- silylation channel of the gas-phase HfCl4 + Si2H6 reaction leading to Hf(SiH3)Cl3 + SiH3Cl: CCSD(T)//ωB97X-D3(BJ) (remark: not checked against measurements) ΔH_rxn at 298 K 113.3 kJ/mol
- the gas-phase reaction SiBr2Cl2 → SiBr2Cl + Cl: ωB97M-V//PBE0-D3(BJ) (remark: not checked against measurements) enthalpy of reaction at 298 K 450.0 kJ/mol
- gas-phase reaction Hf(CH3O)(MeCp)2(CH3) + HOSiH2OSiH2OH → Hf(OSiH2OSiH2OH)(CH3O)(MeCp)2 + CH4, second reactant: a molecular model of a pair of neighbouring silanols; surface modeled: silica: PBE0-D3(BJ)//ωB97X-D3(BJ) (remark: not checked against measurements) ΔH_rxn at 298 K -211.4 kJ/mol
- gas-phase reaction Al(CH3CH(CH2)CH3)2Cl → Al(CH3CH(CH2)CH3)Cl + CH3CH(CH2)CH3: r2SCAN-D4//PBE0-D3(BJ) (remark: not checked against measurements) enthalpy of reaction at 298 K 299.3 kJ/mol
- gas-phase reaction C6H5NH2 + cyclo[OSiH2OSiH2] → C6H5NHSiH2OSiH2OH, second reactant: a molecular model of a siloxane ring of two Si; surface modeled: silica: ωB97M-V//ωB97X-D3(BJ) (remark: not checked against measurements) ΔH_rxn at 298 K -96.2 kJ/mol, reaction free energy ΔG at 100 °C and 1 bar -41.6 kJ/mol, reaction free energy ΔG at 200 °C and 1 bar -25.7 kJ/mol, reaction free energy ΔG at 300 °C and 1 bar -9.9 kJ/mol, reaction free energy ΔG at 400 °C and 1 bar 5.8 kJ/mol
- gas-phase reaction ScEt3 + H2O → ScEt2(OH) + C2H6: ωB97M(2)//PBE0-D3(BJ) (remark: not checked against measurements) enthalpy of reaction at 298 K -201.4 kJ/mol
- insertion reaction SiH3N(CH3)2 + SiF2 → CH3N(CH3)SiH2SiHF2 in the gas phase: ωB97M-V//ωB97X-D3(BJ) ΔH_rxn at 298 K -102.6 kJ/mol, reaction free energy ΔG at 100 °C and 1 bar -39.4 kJ/mol, reaction free energy ΔG at 200 °C and 1 bar -21.6 kJ/mol, reaction free energy ΔG at 300 °C and 1 bar -3.8 kJ/mol, reaction free energy ΔG at 400 °C and 1 bar 13.9 kJ/mol
- gas-phase reaction Si(CH3)3(OCH3) + cyclo[CH2SiH2CH2SiH2] → Si(CH3)3(CH2SiH2CH2SiH2OCH3), second reactant: a molecular model of a carbosilane ring of two Si; surface modeled: a low-k organosilicate: r2SCAN-D4//ωB97X-D3(BJ) (remark: not checked against measurements) ΔH_rxn at 298 K -83.6 kJ/mol
- gas-phase reaction OCHNCO → NHCO + CO: ωB97M(2)//PBE0-D3(BJ) (remark: not checked against measurements) enthalpy of reaction at 298 K -7.7 kJ/mol
- the gas-phase ligand exchange HfCl4 + Zn(C2H5)2 → Hf(C2H5)Cl3 + Zn(C2H5)Cl: PBE0-D3(BJ)//ωB97X-D3(BJ) (remark: not checked against measurements) ΔH_rxn at 298 K 18.5 kJ/mol
- gas-phase reaction NbI5 → NbI4 + I: ωB97M-V//PBE0-D3(BJ) (remark: not checked against measurements; unsure, as CCSD(T) disagrees) enthalpy of reaction at 298 K 93.7 kJ/mol
- gas-phase reaction Te(OEt)2 → TeH(OEt) + MeCHO: PBE0-D3(BJ) (remark: not checked against measurements) enthalpy of reaction at 298 K 51.4 kJ/mol, reaction entropy at a temperature of 298 K and a pressure of 1 bar 191 J/(mol K)
- the gas-phase reaction BCl2(NHEt) → BHCl2 + HN=CHMe: r2SCAN-D4//PBE0-D3(BJ) (remark: not checked against measurements) enthalpy of reaction at 298 K 226.0 kJ/mol
- the gas-phase reaction Al(CH2CHCH2)(CH3)2 → Al(CH2CHCH)(CH3) + CH4: rev-vdW-DF2//PBE0-D3(BJ) (remark: not checked against measurements) enthalpy of reaction at 298 K 88.5 kJ/mol
- gas-phase reaction Si(CH3)3(OCH3) + Si(OH)(OSiH3)3 → Si(CH3)3(OSi(OSiH3)3) + CH3OH, second reactant: a molecular model of a lone silanol; surface modeled: silica: PW6B95-D3(BJ)//ωB97X-D3(BJ) (remark: not checked against measurements) ΔH_rxn at 298 K -29.1 kJ/mol
- gas-phase reaction IrCp(CO)2 + NH3 → Ir(NH2)(CO)2 + CpH: ωB97M-V//PBE0-D3(BJ) (remark: not checked against measurements) enthalpy of reaction at 298 K 164.7 kJ/mol, Gibbs energy change on reaction at 298 K and 1 bar 158 kJ/mol, Gibbs energy change on reaction at 500 K and 1 bar 152 kJ/mol, Gibbs energy change on reaction at 700 K and 1 bar 146 kJ/mol
- vapor-phase conversion of ScCl3 and BH3 into ScHCl2 and BH2Cl by exchange of ligands: PBE0-D3(BJ)//ωB97X-D3(BJ) (remark: not checked against measurements) ΔH_rxn at 298 K 119.2 kJ/mol
- gas-phase reaction Si3H8 + H2O → SiH(SiH3)2(OH) + H2: PBE0-D3(BJ) enthalpy of reaction at 298 K -48.4 kJ/mol, reaction entropy at a temperature of 298 K and a pressure of 1 bar -15 J/(mol K)
- gas-phase reaction PtMe2(cod) + HF → PtMeF(cod) + CH4, cod: 1,5-cyclooctadiene: CCSD(T)//PBE0-D3(BJ) (remark: not checked against measurements) enthalpy of reaction at 298 K -38.2 kJ/mol
- gas-phase oxidative addition Rh(acac)(CO) + N2H4 → Rh(acac)(NH2)2(CO), acac: acetylacetonate: PBE0-D3(BJ)//ωB97X-D3(BJ) (remark: the same calculation in ωB97M-V missed its lab check on transition metals' reaction enthalpies) ΔH_rxn at 298 K -106.5 kJ/mol
- gas-phase reaction SiH3OCH(CH3)2 → SiH3OCHCH3 + CH3: r2SCAN-D4//PBE0-D3(BJ) (remark: not checked against measurements) enthalpy of reaction at 298 K 325.9 kJ/mol
- the gas-phase reaction HMe-amd → CH3NCCH2 + CH3NH2, HMe-amd: N,N'-dimethylacetamidine: r2SCAN-D4//PBE0-D3(BJ) (remark: not checked against measurements) enthalpy of reaction at 298 K 149.5 kJ/mol
- the gas-phase protolysis IrF6 + HI → IrF5I + HF: r2SCAN-D4//ωB97X-D3(BJ) (remark: the same calculation in ωB97M-V missed its lab check on transition metals' reaction enthalpies; strong spin-orbit coupling is left out) ΔH_rxn at 298 K -64.0 kJ/mol
- the gas-phase reaction Zr(N(CH3)2)3Cp → Zr(N(CH3)2)3 + Cp: PBE0-D3(BJ) (remark: not checked against measurements) enthalpy of reaction at 298 K 391.7 kJ/mol, entropy change on reaction at a temperature of 298 K and a pressure of 1 bar 205 J/(mol K)
- the gas-phase reaction MoOF → MoO + F: r2SCAN+rVV10//PBE0-D3(BJ) enthalpy of reaction at 298 K 590.1 kJ/mol
- the gas-phase reaction BMe3 + NH3 → BMe2(NH2) + CH4: ωB97M-V//PBE0-D3(BJ) (remark: not checked against measurements) enthalpy of reaction at 298 K -126.6 kJ/mol, Gibbs energy change on reaction at 298 K and 1 bar -120 kJ/mol, Gibbs energy change on reaction at 500 K and 1 bar -117 kJ/mol, Gibbs energy change on reaction at 700 K and 1 bar -114 kJ/mol
- gas-phase reaction Si2Cl6 + H2O → SiCl3(OH) + SiHCl3: PBE0-D3(BJ) (remark: not checked against measurements) enthalpy of reaction at 298 K -91.8 kJ/mol, reaction entropy at a temperature of 298 K and a pressure of 1 bar 32 J/(mol K)
- gas-phase reaction CH3CH2CCH → CH2CCH + CH3: CCSD(T)//PBE0-D3(BJ) enthalpy of reaction at 298 K 327.8 kJ/mol
- gas-phase oxidative addition Pt(acac)2 + HCl → PtH(acac)2Cl, acac: acetylacetonate: PW6B95-D3(BJ)//ωB97X-D3(BJ) (remark: the same calculation in ωB97M-V missed its lab check on transition metals' reaction enthalpies; a species has a lower, rearranged form) ΔH_rxn at 298 K 26.5 kJ/mol
- gas-phase reaction C2H6 → C2H5 + H: r2SCAN-D4//PBE0-D3(BJ) (remark: not checked against measurements) enthalpy of reaction at 298 K 399.5 kJ/mol
- the gas-phase reaction SiH3OH → SiH2OH + H: rev-vdW-DF2//PBE0-D3(BJ) (remark: not checked against measurements) enthalpy of reaction at 298 K 374.5 kJ/mol
- O-transfer channel of the gas-phase MoO2Br2 + CO reaction leading to MoOBr2 + CO2: ωB97M-V//ωB97X-D3(BJ) (remark: this method missed its lab check on transition metals' reaction enthalpies) ΔH_rxn at 298 K 23.4 kJ/mol, reaction free energy ΔG at 100 °C and 1 bar 18.0 kJ/mol, reaction free energy ΔG at 200 °C and 1 bar 17.0 kJ/mol, reaction free energy ΔG at 300 °C and 1 bar 16.1 kJ/mol, reaction free energy ΔG at 400 °C and 1 bar 15.4 kJ/mol